Q: What does r2SCAN+rVV10//rev-vdW-DF2 give for the reaction CH3OH* → CH3* + OH* on Ir(211) precovered with 12.8 F per nm² (1.09 nm² cell) (remark: the same calculation in rev-vdW-DF2 missed its lab check on clean surfaces' barriers; the barrier may be far too high, as the path may not begin at the reactant's lowest pose; any barrier to entering the layer is left out)?
A: The energy of the transition state relative to the gas-phase reactant is 0.38 eV.

Task: estimate the r2SCAN + Landauer transport result for NiAl (CsCl-type) Σ9[1-10](221) STGB with Ru on Ni sites (4.06 solute atoms per nm²) (remark: this method missed its lab check on pure metals' clean boundaries; a lower structure may exist; the solute hardly binds there; the solute's site lies off the boundary plane; may not be converged).
Answer: specific resistance added to the clean boundary's 0.030 fΩ m², specific resistance 1.15 fΩ m², mean electron reflection probability 54.9 % and Landauer conductance per area 0.4777 ×10¹⁵ S/m²

Task: estimate the one-shot HSE06 on r2SCAN+rVV10 orbitals and geometries result for a free-standing ZrO₂ slab (parent phase: polar orthorhombic Pca21, orientation: (001), cation layers: 6) (polar axis c, 1×2 cell, with 2 × (OH⁻ added on the positive face and H⁺ added on the negative face), doped with 2 Ga for Zr and 1 O vacancy per 53 Å² cell, dopants in the outermost cation layer at the polarization's positive face) (remark: the same calculation in r2SCAN+rVV10 missed its lab check; includes a lasting rearrangement of the host; the doped film is only metastable with the dopants in the middle; includes a rearrangement of a face with the dopants in the middle).
Answer: segregation energy from the film's middle (negative if favorable) -0.469 eV per Ga

Task: estimate the HSE06 on r2SCAN geometries result for ZnO (P63mc) with V on 2.78% of the Zn sites (1.2×10²¹ cm⁻³) (periodic array of neutral dopants, at the undoped r2SCAN lattice, no spin-orbit coupling) (remark: not checked against measurements).
Answer: calculated mean energy of the majority-spin V d level in the gap (above the valence band edge) 0.88 eV, calculated bottom of the majority-spin V d level in the gap (above the valence band edge) 0.85 eV, calculated top of the majority-spin V d level in the gap (above the valence band edge) 0.90 eV, filling of the majority-spin V d level in the gap 100 % and share on V of the majority-spin V d level in the gap 74 %

Task: estimate the PBEsol ΔSCF on r2SCAN+rVV10 geometries result for a surface O atom (bonded to H and Mg, and to Si of the adsorbate; donating an H bond to O; 0.7 Å above the adsorbate-free surface's top heavy atom) beside intact adsorbed SiH2Cl2 on OH-terminated MgO(111) with a bridging OH density of 13.1 nm⁻² (coverage 1.09 per nm²) (remark: its lab check passed, but had no case like this; at best metastable, as a reacted form is lower; a bond of the surface opens).
Answer: core-level O 1s binding energy (from the vacuum level of the adsorbate-free surface, calibrated to one measured line) 535.38 eV and core-level O 1s binding-energy shift (relative to the substrate's own line) 3.02 eV

Task: estimate the DFT-r2SCAN result for an extra Ti atom in organosilicate glass (SiCOH) with CH2 as a quarter of its bridges (charge +3, mean over cells' lowest sites) (remark: the glass is a bond-switching model).
Answer: Bader charge of Ti 2.05 e and net spin moment 1 μB

Task: estimate the DFT-r2SCAN result for Cu-for-Si substitution at the B20 CoSi(001)//O-terminated α-quartz SiO₂(0001) coincidence interface (substituting for Si 1.7 Å from the interface plane, one solute atom per 1.54 nm², matched at 8:7 surface cells, rotated by 0°, SiO2 strained by 2.9% and 1.8%) (remark: not checked against measurements; an idealized interface, with no sites tried inside the SiO2; the partner has distorted; r2SCAN probably overstates its magnetism; the host has moments that may be an artifact; the interface was relaxed in a higher electronic state).
Answer: segregation energy from a substitutional site in bulk CoSi (negative if bound) -0.96 eV

Q: What does PBE0-D3(BJ)/SMD//B3LYP-D4 give for H₃O⁺-assisted cleavage of the Si–O bond by H₃PO₄ in water for the Si(OSiH₃)₃-OSiH₃ cluster model of SiO₂ (3 further explicit waters, etchant at 1 mol/L, its parts already together, an alternative to the lowest path found, associative path) (remark: this method missed its lab check)?
A: The Gibbs energy barrier at 25 °C (largest rise from the reactants or any minimum reached first) is 83.1 kJ/mol.

Task: estimate the DD-PBE0 on HSE06 geometries result for the Fe_Ga–Li_Ga center in β-Ga₂O₃ (charge 0, spin 5/2, on the Ga site with 4 O at a mean 1.84 Å and the Ga site with 6 O at a mean 2.00 Å, about C1 symmetry, nucleus: Fe with 6 O at 1.73 to 2.11 Å, part of the defect and with the most spin).
Answer: net spin on the atom (in its Voronoi cell) 3.575 electrons

Q: What does r2SCAN-D4/SMD//B3LYP-D4 give for the aqueous oxidation of the Si-Si bond of SiH2(SiH3)-SiH3 (a cluster model of silicon) by HO2⁻ (1 further explicit water, etchant at 1 mol/L, multistep oxidation) (remark: this method missed its lab check; the change with temperature is unreliable; with so few waters the barrier may be far off)?
A: The log10 of the Eyring rate per bond in s⁻¹ (80 °C, 1 mol/L of etchant) is 7.8.

Q: What does ωB97M-V//ωB97X-D3(BJ) give for the gas-phase dissociation V(NtBu)H3 → VH3 + NtBu (remark: not checked against measurements; unsure, as CCSD(T) disagrees; the double hybrid and the other functionals disagree)?
A: The bond dissociation energy at 0 K is 3.86 eV.

Task: estimate the DFT-PBEsol result for polar Pca2₁ Hf₀.₅Zr₀.₅O₂ with cation-site fractions of 6.25% La and 6.25% Ta ((001) film at -2% biaxial strain, one quasi-random Hf14Zr14La2Ta2O64 cell, uniform polarization reversal through the tetragonal structure) (remark: the same calculation in r2SCAN+rVV10 missed its lab check; real films switch at far lower fields).
Answer: intrinsic coercive field from the path's steepest slope (forward) 9.9 MV/cm and intrinsic coercive field from the path's steepest slope (backward) 10.6 MV/cm

Task: estimate the r2SCAN+rVV10 result for a Cl atom (in Cl3Si; bonded to Si) of the adsorbed product of the step SiCl4 → SiCl3* + Cl* on uncovered (110) face of tungsten (coverage 0.88 per nm²) (remark: the product may have lower forms).
Answer: bond length Cl-Si 2.07 Å and height above the adsorbate-free surface's top heavy atom 4.0 Å

Q: What does DFT-HSE06 give for the Al_Hf–Y_Hf center in HfO₂ (Pca2₁) (charge -1, spin 1/2, about C1 symmetry, nucleus: Hf with 7 O at 2.02 to 2.29 Å, 2.29 Å from the atom with the most spin) (remark: this charge is never the stable one; the electron may be partly the host's own)?
A: The net spin on the atom (in its Voronoi cell) is -0.007 electrons and the net d spin on the atom (in its PAW sphere) is -0.006 electrons.

Q: What does TASK on r2SCAN geometries give for Fd-3m Si_(1−x)Be_x with x = 0.781% (3.9×10²⁰ substitutional Be atoms per cm³) (periodic array of neutral dopants, at the undoped r2SCAN lattice, no spin-orbit coupling) (remark: not checked against measurements)?
A: The Fermi level below the valence band edge is 0.243 eV and the Fermi level below the conduction band edge is 1.161 eV.

Task: estimate the LAK on r2SCAN geometries result for an O atom (neighbours Zn at 1.96 Å (which has 4 O), In at 2.10 Å (6 O), In at 2.22 Å (5 O); 2.36 Å from the defect) at an O vacancy with one H 4.4 Å away (charge -1; as H on metal; the missing O was bonded to 2 In and 2 Zn; the metals nearest to the vacant site are In at 1.8 Å, In at 2.0 Å, Zn at 2.2 Å, Zn at 3.2 Å and In at 3.5 Å) in amorphous In-Zn mixed oxide with a molar In-to-Zn ratio of 2:1 (remark: such values missed their lab check; a learned potential made the glass; the structure isn't a minimum in HSE06; it may ionize in a larger cell; metals trap two of the electrons, and in HSE06 such forms are almost never as stable as charge +1).
Answer: quadrupole coupling C_Q of ¹⁷O 4.52 MHz and field-gradient asymmetry η 0.49

Q: What does PBEsol on HSE06 geometries give for the B_Si–Ti_Si center in β-Si₃N₄ (P6₃/m) (charge 0, spin 1/2, about Cs symmetry, nucleus: Si with 4 N at 1.73 to 1.74 Å, 3.36 Å from the atom with the most spin, mean of 2 alike) (remark: the isotropic part lacks core polarization)?
A: The isotropic ²⁹Si hyperfine coupling a is 3.66 MHz and the axial ²⁹Si hyperfine coupling b (A∥ = a + 2b) is -0.31 MHz.

Q: What does optB88-vdW//rev-vdW-DF2 give for MoO₂Br₂(ads) → MoOBr₂(ads) + O(ads) on tetragonal MoSi₂(112) (Si termination, O precoverage 12.1 nm⁻²) (1.24 nm² cell) (remark: the same calculation in rev-vdW-DF2 missed its lab check on clean surfaces' barriers; the surface itself rearranges; the layer rearranges into a higher form than its reference, and a lower one may exist; it may split as it lands; the layer has a lower arrangement that the search missed; may include a further rebuilding of the surface; only an estimate, as no saddle converged)?
A: The activation barrier from the adsorbed reactant is 0.77 eV.

Task: estimate the DFT-HSE06 result for the point defect Pd_Cd in ordered Mg₀.₇₅Cd₀.₂₅Te (P-43m) (an ordered alloy).
Answer: highest stable charge 1 e and lowest stable charge -2 e

Task: estimate the DFT-PBEsol result for Ce-substituted Pca2₁ ZrO₂, 12.5% of cation sites (clamped to the polar phase's (111) plane at 0% biaxial strain, in its own lowest orientation, one quasi-random Zr28Ce4O64 cell) (remark: not checked against measurements).
Answer: shortest edge of the pseudocubic cell 5.106 Å, middle edge of the pseudocubic cell 5.134 Å and longest edge of the pseudocubic cell 5.285 Å

Q: What does DFT-r2SCAN give for a Zn atom (neighbours O at 1.99, 1.99, 2.12 and 2.41 Å; H at 1.69 Å; nearest metal In at 2.97 Å; 1.69 Å from the defect) at interstitial H (charge -1; as H on metal; nearest metals Zn at 1.7 Å, Zn at 1.9 Å, In at 2.3 Å, Zn at 2.5 Å and Zn at 3.1 Å) in amorphous InGaZnO_x (In/Ga/Zn molar ratio 5/1/6) (remark: such values missed their lab check; a learned potential made the glass; usually not the lowest form at this charge; includes a lasting rearrangement of the glass)?
A: The quadrupole coupling C_Q of ⁶⁷Zn is 21.9 MHz and the field-gradient asymmetry η is 0.79.

Task: estimate the DFT-r2SCAN result for an O atom (bonded to 1 In and 3 Zn; 3.00 Å from the defect) at an O vacancy holding one H (charge -1; as H on metal; the missing O was bonded to 2 In and 2 Zn; nearest metals Zn at 1.9 Å, In at 1.9 Å, Zn at 2.1 Å, In at 2.4 Å and Zn at 2.7 Å) in amorphous In-Zn mixed oxide with a molar In-to-Zn ratio of 1:3 (remark: such values missed their lab check; a learned potential made the glass; it may ionize in a larger cell; metals trap two of the electrons, and in HSE06 such forms are almost never as stable as charge +1).
Answer: quadrupole coupling C_Q of ¹⁷O 2.56 MHz and field-gradient asymmetry η 0.29

Q: What does transition-state theory on rev-vdW-DF2//r2SCAN+rVV10 give for the etch step (*O)3Si(OCH3) + HF(g) → (*O)2SiF(OCH3) + *OH (HF breaking the Si-O back bond) on low-cristobalite SiO₂(101) with 4.9 OCH₃ per square nanometre (1.63 nm² cell) (remark: r2SCAN+rVV10 missed its lab check on barriers)?
A: The log10 of the rate of crossing the barrier in s⁻¹ (from the gas at 1 Torr, per free site, 25 °C) is -11.5, the log10 of the rate of crossing the barrier in s⁻¹ (from the gas at 1 Torr, per free site, 250 °C) is -5.6, the log10 of the rate of crossing the barrier in s⁻¹ (from the gas at 1 Torr, per free site, 600 °C) is -2.4, the log10 of the rate constant of crossing the barrier in s⁻¹ (from the adsorbed state, 25 °C) is -9.0, the log10 of the rate constant of crossing the barrier in s⁻¹ (from the adsorbed state, 250 °C) is 0.0 and the log10 of the rate constant of crossing the barrier in s⁻¹ (from the adsorbed state, 600 °C) is 4.7.

Q: What does r2SCAN molecular dynamics give for the recoil ejection of F from the surface of HF/Ge(100) at a coverage of 0.8 HF per nm² (starting from the clean p(2×2) buckled-dimer surface) (kick along the outward normal to the F atom, which has 1 F-Ge bond to the surface and is outermost, 1.28 nm² cell at 0 K, one trajectory after a recoil of 5.239 eV)?
A: The force pulling the F back (at 7.73 fs) is 3.07 eV/Å, the force pulling the F back (at 16.61 fs) is 2.28 eV/Å, the force pulling the F back (at 27.11 fs) is 1.52 eV/Å, the force pulling the F back (at 40.61 fs) is 0.63 eV/Å and the force pulling the F back (at 55.61 fs) is 0.34 eV/Å.

Q: What does DFT (LDA) give for the polar Pca2₁ phase of HfO₂ with 3.12 cat.% La and H on 1.56% of anion sites (stress-free, one quasi-random Hf31LaO63H cell, uniform polarization reversal through the tetragonal structure) (remark: not checked against measurements)?
A: The switching barrier is 77.4 meV per formula unit, the energy of the reversed state relative to the start, with the dopants left in place is 13.3 meV per formula unit and the spontaneous polarization (half the charge switched along c) is 54.1 μC/cm².

Q: What does r2SCAN+rVV10 give for the band of the Ga-O stretch of OH bonded to Ga (the higher in wavenumber of 2 such; one mode per cell) at the reacting site before the step O-H* + Si(OEt)4 → O-Si(OEt)3* + EtOH on a-InGaZnO₄ surface at a coverage of 6.9 OH/nm² (1.2 nm² cell) (remark: one small patch, and a learned potential made the glass)?
A: The mean length of the stretching bonds is 1.789 Å and the Cartesian force constant between the bond's two atoms (along the bond) is 19.8 eV/Å².

Task: estimate the r2SCAN with semicore states result for an O atom (bonded to 1 In and 2 Ga at 1.83 to 2.07 Å) in amorphous In-Ga mixed oxide with a molar In-to-Ga ratio of 1:2 (defect-free, quenched sample 4) (remark: such values missed their lab check; a learned potential made the glass).
Answer: quadrupole coupling C_Q of ¹⁷O 5.43 MHz

Task: estimate the G0W0@ωB97X-D3(BJ)//ωB97X-D3(BJ) result for gaseous SiH3(CH2Ph) (name: (benzyl)silane) (remark: not checked against measurements).
Answer: binding energy of occupied level 15 (counted from the highest, with levels of like energy grouped) 22.0 eV, binding energy of occupied level 16 (counted from the highest, with levels of like energy grouped) 23.5 eV, binding energy of occupied level 17 (counted from the highest, with levels of like energy grouped) 24.2 eV and binding energy of occupied level 18 (counted from the highest, with levels of like energy grouped) 26.5 eV

Q: What does DFT-r2SCAN give for the point defect Sr_Ga in ordered Ga₀.₇₅Al₀.₂₅P (P-43m) (an ordered alloy)?
A: The distance from the Sr atom to its nearest neighbour, P (charge +1) is 2.83 Å, the displacement of the Sr atom from the lattice site (charge +1) is 0.52 Å, the distance from the Sr atom to its nearest neighbour, P (charge 0) is 2.75 Å, the displacement of the Sr atom from the lattice site (charge 0) is 0.63 Å, the distance from the Sr atom to its nearest neighbour, P (charge -1) is 2.77 Å and the displacement of the Sr atom from the lattice site (charge -1) is 0.12 Å.

Task: estimate the DFT-PBEsol result for the band of the Hf-O stretch of O bonded to Hf and three Zr (mixed with the Zr-O stretch of O bonded to Hf and three Zr; Hf-O stretch of OH bonded to Hf and two Zr; one mode per cell) at the reacting site after the step O-HfCl3* + H2O → O-HfCl2(OH)* + HCl (earlier: HfCl4 binds at O-H and loses Cl as HCl) on (-111) facet of monoclinic ZrO₂ hydroxylated to 4.5 bridging OH sites per nm² (1.3 nm² cell) (remark: not checked against measurements; the product may have lower forms; less sure, as it couples to atoms that were held; rough, from few k-points).
Answer: infrared intensity (per cell, summed over both in-plane directions) 40 km/mol

Q: What does PBE0-D3(BJ)/SMD//B3LYP-D4 give for H₃O⁺-assisted cleavage of the Sn–O bond by HF in water for the Sn(OH)F₂-OSn(OH)₃ cluster model of SnO₂ (3 further explicit waters, etchant at 1 mol/L, its parts already together, a path on which the metal first binds the new group) (remark: this method missed its lab check; the change with temperature is unreliable; the metal has fewer neighbors than in many solids, so may react far more easily than its film; the metal may hold too few waters; ωB97M-V's barriers on metals are below measured ones; forms with a further bridge, which can be much lower, were left out)?
A: The log10 of the Eyring rate per bond in s⁻¹ (80 °C, 1 mol/L of preassociated etchant) is 1.7.

Task: estimate the PW6B95-D3(BJ)//ωB97X-D3(BJ) result for the gas-phase protolysis TaH3Cp2 + CH3SH → TaH3(CH3S)Cp + CpH (remark: the same calculation in ωB97M-V missed its lab check on activation energies; part of the path wasn't followed, so the barrier may be higher).
Answer: activation enthalpy at 298 K (from separated reactants, singlet path) 167.0 kJ/mol